Calculated properties

Calculations on NaZnHSe [R3̄m] (300 K) with r²SCAN yield a 50% thermal conductivity accumulation frequency of 58 cm^-1 and a 90% thermal conductivity accumulation frequency of 91 cm^-1.
With r²SCAN, we obtain for RhAs₂ [P2₁/c] (300 K) a 50% thermal conductivity accumulation frequency of 85 cm^-1 and a 90% thermal conductivity accumulation frequency of 177 cm^-1.
Calculations on SnSeS [C2/m] (300 K) with r2SCAN+rVV10 yield a 50% thermal conductivity accumulation frequency of 46 cm^-1 and a 90% thermal conductivity accumulation frequency of 110 cm^-1.
Calculations on olivine CoPO₄ (300 K) with r2SCAN+U yield a 50% thermal conductivity accumulation frequency of 71 cm^-1 and a 90% thermal conductivity accumulation frequency of 169 cm^-1.